{"formula": "reaction TaOF3(g) → TaF3(g) + O(g)", "xc": "B2GP-PLYP-D3(BJ)//ωB97X-D3(BJ)", "remark": "not checked against measurements", "bond dissociation energy at 0 K [eV]": 8.08}
{"formula": "H2O impurity (one molecule, intact or as two OH) in amorphous 2:1:2 In-Ga-Zn oxide", "case": "at a site beside a void where it rests at charge 0 as two hydroxyls, with O bonded to In at 2.11 Å, In at 2.22 Å, and O bonded to Ga at 1.85 Å, In at 2.16 Å, Fermi level at the conduction band minimum, against water vapour", "xc": "HSE06", "remark": "a learned potential made the glass; not checked against measurements, and a related check on crystals missed; without dispersion; one site in one model", "defect formation energy, q = 0 [eV]": -0.80}
{"formula": "substrate-free HfO2 film with a thickness of 6 cation layers, cut parallel to the (100) plane of the polar Pca21 crystal", "case": "2 Gd_Hf (2nd cation layer) + 1 V_O per 1×2 cell, cell area 51 Å², clean slab, polar axis ∥ [001]", "xc": "one-shot HSE06 on r2SCAN+rVV10 orbitals and geometries", "remark": "the same calculation in r2SCAN+rVV10 missed its lab check; the doped film is only metastable with the dopants in the middle", "E_seg relative to the slab center (negative favors segregation) [eV per Gd]": -0.172}
{"formula": "clean m-ZrO2(-111)", "case": "surface O atom (bonded to 2 Zr, and to Hf of the adsorbate; 0.1 Å below the adsorbate-free surface's top heavy atom; one of 2 alike) beside the adsorbed product of the step HfCl3* → HfCl2* + Cl* (earlier: HfCl4 dissociates at its bond to Cl), adsorbed at an areal density of 0.75/nm²", "xc": "r2SCAN+rVV10", "remark": "the product may have lower forms", "distance from O to its nearest bonded Zr neighbour [Å]": 2.15, "d_max(O–Zr) [Å]": 2.27, "surface–adsorbate O–Hf bond length [Å]": 2.07}